Calculated properties

At the PBEsol level, TaNi6Ga intermetallic (P-6m2, #187) shows a density of states N(E) averaged over approximately E_F ± 0.4 eV of 0.608 states/eV per atom.
At the LDA level, a neutral strontium antisite on the calcium site (next to 4 Ba, 6 Ca and 2 Sr) in Ba3Sr3Ca8 intermetallic (P-1, #2) (supercell of 28 atoms) shows a density of states N(E) averaged over approximately E_F ± 0.4 eV of 1.402 states/eV per atom.